DFT results

## Ga2SiO3 (P-1)
r2SCAN results
net magnetic moment: 0.0 μB per atom

## Mg₂MnWN₄ (P6₃/mmc)
HSE06 results
net magnetic moment: 0.0 μB per atom

## CaSn2Se4F2 (R-3m)
r2SCAN results
net magnetic moment: 0.0 μB per atom

## Ba₂SrSc₂O₆ (I4/mmm)
r2SCAN results
net magnetic moment: 0.0 μB per atom